Task: estimate the r²SCAN result for the (110) face of tetragonal BaCaSr₄ (P4/mmm) (d_slab = 6.7 Å) (remark: doubtful: the cells may differ in a second way, such as a distortion that only some of them made, so their differences needn't come from the stated change).
Answer: density of states within about 0.2 eV of the Fermi level 1.403 states/eV per atom

Task: estimate the HSE03 result for the (010) face of monoclinic HgN₂ (C2/m) (d_slab = 8.7 Å) (remark: doubtful: it includes the strain energy of another functional's geometry).
Answer: surface energy 0.0 J/m²

Q: What does LDA give for an ultrathin sheet of triclinic BiSe₄Te (P1̄) (1L nanosheet)?
A: The cleavage energy is 0.3 J/m².

Task: estimate the LDA result for the (100) face of tetragonal BiCa₄ITe₂ (I4/mmm) (d_slab = 6.3 Å).
Answer: computed band gap 1.5 eV